amorphous InGaZnO₄ quenched at 270 K/ps, O atom (bonded to 2 Ga and 1 Zn; 2.54 Å from the defect) at interstitial H (charge -1; as a hydroxyl; nearest metals Zn at 2.5 Å, In at 2.7 Å, Ga at 2.9 Å, In at 3.0 Å and In at 3.0 Å)
functional: HSE06 on r2SCAN geometries
remark: such values missed their lab check; a learned potential made the glass; it may ionize in a larger cell; metals trap two of the electrons, and in HSE06 such forms are almost never as stable as charge +1
quadrupole coupling C_Q of ¹⁷O: 5.41 MHz